Compound	System	Theory	Remark	Result
reaction Ru(C2H4)Cp(CO)2* → RuCp(CO)2* + C2H4* on Ru(0001)	-	rev-vdW-DF2	this method missed its lab check; the barrier may be far too high, as the path may not begin at the reactant's lowest pose	forward activation barrier from the adsorbed reactant 1.17 eV
elementary step Mo(CH₃NCH₂)* + * → Mo* + CH₃NCH₂* on Mo(321)	-	RPBE//rev-vdW-DF2	an earlier saddle may be higher	forward activation barrier from the adsorbed reactant 0.36 eV
CH₂CH* → CH₂* + CH* on Rh(111)	-	rev-vdW-DF2	this method missed its lab check	forward activation barrier from the adsorbed reactant 0.88 eV
the reaction SiH3OC(CF3)(CHC(CF3)(O))* → SiH2OC(CF3)(CHC(CF3)(O))* + H* on Cu(111)	-	rev-vdW-DF2	this method missed its lab check; it probably has a faster way to split	forward activation barrier from the adsorbed reactant 0.14 eV; saddle-point energy with respect to the gaseous reactant -0.64 eV
the reaction Al(C2H5)2(EtCp)* → Al(C2H5)2* + (EtCp)* on Al/Ni-terminated NiAl(110)	-	RPBE//rev-vdW-DF2	a bond is so stretched that an adsorbate may be little more than its pieces; only an estimate, as no saddle converged; the reactant is unbound in this method, so this means little	forward activation barrier from the adsorbed reactant 0.50 eV
decomposition of surface-bound H₂ to 2 surface-bound hydrogen atoms on Ir(111) already carrying 16.5 Si per nm²	lateral cell area: 1.03 nm²	r²SCAN+rVV10//rev-vdW-DF2	the same calculation in rev-vdW-DF2 missed its lab check on clean surfaces' barriers; the surface itself rearranges; the layer has a lower arrangement that the search missed; the layer is metastable	forward activation barrier from the adsorbed reactant 0.69 eV